| crystal | system | functional | remark | result |
|---|---|---|---|---|
| bare Cu(111) surface | Cl atom (in Cl2MoO; bonded to Mo, and to Cu of the surface; one of 2 alike) of the adsorbed product of the step MoO2Cl2 → MoOCl2* + O*, surface concentration Γ = 1.14 nm⁻² | r2SCAN+rVV10 | not fully relaxed in its magnetic state; the product may have lower forms | bonded Cl–Mo distance 2.32 angstrom; distance from adsorbate Cl to the bonded surface Cu atom 2.46 angstrom; vertical distance above the highest heavy atom of the adsorbate-free surface 2.6 angstrom |
| aminated m-HfO2(001) with 3.8 bridging NH2/nm² and 3.8 bridging OH/nm² | Cl atom (bonded to Mo) of intact adsorbed MoO2Cl2, surface concentration Γ = 0.95 nm⁻² | r2SCAN+rVV10 | the surface is metastable, as it has a lower form | bonded Cl–Mo distance 2.29 angstrom; vertical distance above the highest heavy atom of the adsorbate-free surface 3.2 angstrom |